{"formula": "InFe₂O₄", "sg": "#166", "case": "ISPIN = 1", "xc": "GGA-PBEsol", "average volume per atom [Å³/atom]": 11}
{"formula": "BiBa₂ScO₆", "sg": "#123", "xc": "SevenNet-0 (machine-learned potential)", "bulk modulus B0 [GPa]": 109}
{"formula": "AlGa₃As₃Sb", "sg": "#6", "xc": "PET-OMat-S (machine-learned potential)", "lowest Γ-point phonon frequency excluding acoustic modes (imaginary reported as negative) [cm-1]": 46.36}
{"formula": "rhombohedral bismuth", "sg": "#166", "xc": "PET-MAD-S 1.6 (machine-learned potential)", "remark": "without LO-TO splitting", "ω_max(Γ) [cm-1]": 109, "experiment": "highest zone-centre phonon = 90 cm⁻¹ (rhombohedral, single crystal, 300 K, Raman scattering)"}
{"formula": "Nb₄CN₃", "sg": "#25", "xc": "PET-MAD-S 1.6 (machine-learned potential)", "modulus of rigidity (Hill average) [GPa]": 185.6, "Hill-averaged Young's modulus [GPa]": 452.1, "VRH Poisson's ratio": 0.218, "longitudinal wave velocity of the polycrystalline aggregate [km s⁻¹]": 7.955, "polycrystalline transverse sound velocity [km s⁻¹]": 4.775, "ΘD (elastic) [K]": 710.2}
{"formula": "CsCl-type ZrNi", "xc": "GGA-PBE", "bulk modulus B0 [GPa]": 138}
{"formula": "ordered Si₀.₅Sn₀.₅", "sg": "#51", "xc": "DFT-LDA", "remark": "doubtful", "modulus of rigidity (Hill average) [GPa]": 34.15, "Hill-averaged Young's modulus [GPa]": 86.68, "VRH Poisson's ratio": 0.269, "Vickers hardness (empirical model) [GPa]": 5.156, "longitudinal wave velocity of the polycrystalline aggregate [km s⁻¹]": 4.841, "polycrystalline transverse sound velocity [km s⁻¹]": 2.720}
{"formula": "cubic SrSnO3", "sg": "Pm-3m", "xc": "GGA-PBEsol", "bulk modulus B0 [GPa]": 157}
{"formula": "ordered InSe₀.₇₅S₀.₂₅", "sg": "#156", "xc": "r²SCAN+D4", "effective mass of electrons [m_e]": 0.14}
{"formula": "moganite (SiO2)", "sg": "C2/c", "xc": "r²SCAN", "shortest Si nearest-neighbour distance [Å]": 1.611, "largest Si–ligand distance in the first coordination shell [Å]": 1.622}
{"formula": "γ-germanium telluride", "sg": "#62", "xc": "PET-OMat-S (machine-learned potential)", "remark": "doubtful: it includes the strain energy of another functional's geometry", "ΔE relative to the B1 phase [meV/atom]": -2.35}
{"formula": "Ni₃PdGeSi₃", "sg": "#6", "xc": "PW91", "remark": "doubtful: it includes the strain energy of another functional's geometry", "formation energy [eV atom⁻¹]": -0.4}
{"formula": "Sr5Si3", "sg": "I4/mcm", "case": "+1.5% biaxial strain in the (001) plane", "xc": "PET-OMat-S (machine-learned potential)", "E_strain [meV/atom]": 2.414, "direction-averaged in-plane stress σip (positive for tension) [GPa]": 0.846}
{"formula": "WZrGe₂", "sg": "#187", "xc": "GGA-PBE", "bulk resistivity × MFP, basal plane [10⁻¹⁶ Ω m²]": 10.30, "ρ0 × λ (∥ c) [10⁻¹⁶ Ω m²]": 11.81}
{"formula": "CuAu-ordered GaAlN2", "sg": "P-4m2", "xc": "GGA-PBEsol", "average volume per atom [Å³/atom]": 11}
{"formula": "GaAl4BN6", "sg": "P3m1", "xc": "SevenNet-0 (machine-learned potential)", "formation energy [eV atom⁻¹]": -1.1}
{"formula": "Ni₂PdIrSi₄", "sg": "#6", "xc": "GGA-PBEsol", "mean distance between the palladium site and the 10 closest atoms [Å]": 2.594}
{"formula": "BiAgO₂", "sg": "#12", "case": "uniaxial [001] strain of +2.4%, laterally clamped", "xc": "HSE06@PBE", "computed bandgap energy [eV]": 2.4}
{"formula": "Sn₃Pb₄Se₇", "sg": "#166", "case": "under biaxial strain of -1% in the (0001) plane", "xc": "DFT-LDA", "computed bandgap energy [eV]": 0.0}
{"formula": "disilicon dinitride oxide (Si₂N₂O)", "sg": "#36", "case": "[001] axis strained uniaxially by +1%", "xc": "PBEsol+D3", "computed bandgap energy [eV]": 5.0}
{"formula": "B2 TiPt", "sg": "#221", "xc": "r²SCAN", "density of states within about 0.2 eV of the Fermi energy [states/eV per atom]": 1.326, "Fermi velocity averaged over the Fermi surface [10⁵ m/s]": 4.051}
{"formula": "SnZn₂Li₆Ir₆Ge", "sg": "#42", "xc": "PET-OMat-S (machine-learned potential)", "modulus of rigidity (Hill average) [GPa]": 50.82, "Hill-averaged Young's modulus [GPa]": 135.2}
{"formula": "Sn2ZrTiO6", "sg": "P4mm", "xc": "GGA-PBE", "remark": "doubtful: it includes the strain energy of another functional's geometry", "total-energy difference E − E_P4/mmm [meV/atom]": -110.2}
{"formula": "Sn₃S₂Te₃Se", "case": "two-dimensional (2D) nanosheet", "xc": "DFT-LDA", "remark": "doubtful", "E_vac − E_CBM [eV]": 5.4}
{"formula": "Na2CoSnO4", "sg": "C2/m", "case": "+2% biaxial strain in the (001) plane, other dimensions held", "xc": "GGA-PBE", "largest local spin magnetic moment μ_spin [μ_B]": 2.506, "E_strain [meV/atom]": 6.464, "direction-averaged in-plane stress σip (positive for tension) [GPa]": 4.167}
{"formula": "YCoGa5", "sg": "P4/mmm", "xc": "GGA-PBE", "lattice constant a [Å]": 4.228, "unit-cell edge length c [Å]": 6.834, "theoretical density [g/cm³]": 6.749, "mean nearest-neighbor separation [Å]": 2.623, "shortest Co nearest-neighbour distance [Å]": 2.476, "largest Co–ligand distance in the first coordination shell [Å]": 2.476, "experiment": "a = 4.218, c = 6.805 Å (HoCoGa5 type)"}
{"formula": "AgInTe₂", "sg": "#113", "case": "under biaxial strain of +4.5% in the (100) plane", "xc": "GGA-PBE", "remark": "doubtful", "density of states within about 0.2 eV of the Fermi energy [states/eV per atom]": 0.323}
{"formula": "MgZn4Se3Te2", "sg": "R3m", "xc": "PET-OMat-S (machine-learned potential)", "remark": "without LO-TO splitting", "ω_max(Γ) [cm-1]": 274}
{"formula": "Ti₂LaKO₆", "sg": "#38", "xc": "r²SCAN", "computed bandgap energy [eV]": 2.5}
{"formula": "LuPbAsI2", "sg": "P-6m2", "xc": "rVV10", "hole eff. mass (directional harmonic avg.) [m_e]": 0.786}
{"formula": "Ti₃SrO₆", "sg": "#155", "xc": "TPSS", "net magnetic moment μ [Bohr magnetons per atom]": 0.2}
{"formula": "1T-tantalum disulfide", "sg": "#164", "xc": "PET-OMAD-S (machine-learned potential)", "remark": "doubtful: it includes the strain energy of another functional's geometry", "energy relative to the 2H phase [meV/atom]": 19.52}